- •Si≡O3 defect near the SiO2/Si(001) interface, 3.1 Å into the amorphous SiO2 from interface 1, total charge 0, reaction: Si• + HCl → Si-Cl + H: r2SCAN (remark: one path at one site in one model; not checked against measurements) E_a,fwd 0.45 eV, reverse energy barrier 0.75 eV, ΔE_rxn -0.30 eV
- Si0.75Ge0.25(001)/SiO2 interface with Si0.75Ge0.25 pseudomorphically strained to Si, Si dangling bond (backed by two Si and one Ge, a model of the Pb1 centre) near the interface, 1.0 Å into the Si0.75Ge0.25 from interface 1, total charge 0, reaction: Si-H + NH3 → Si-NH2 + H2: HSE06 (remark: one path at one site in one model; the bonds that change differ from those named; an end point may not be fully relaxed; the path dips below its start; not checked against measurements) E_a,fwd 1.86 eV, ΔE_rxn 0.17 eV
- regular Si–O bond, near-interface, SiO2 on 4H-SiC polar faces, model #4, 1.4 Å into the amorphous SiO2 from interface 1, the Si face, (0001), of 4H-SiC against SiO2, total charge 0, reaction: Si-O + H2O → Si-OH + H-O: r2SCAN (remark: one path at one site in one model; not checked against measurements) E_a,fwd 1.47 eV, reverse energy barrier 0.64 eV, ΔE_rxn 0.83 eV
- Si dangling bond (Si_2O≡Si•) near the interface of the HfO2/SiO2 stack with Si(001) (model 2), 0.5 Å into the Si from interface 4, the lower (001) face of Si against SiO2, total charge -1, reaction: Si-H → H in one of that atom's back bonds: HISS (remark: one path at one site in one model; a carrier stays in the bands, so the reacting atoms have another charge; the same calculation in HSE06 missed its lab check) E_a,fwd 2.27 eV, reverse energy barrier 0.18 eV, ΔE_rxn 2.08 eV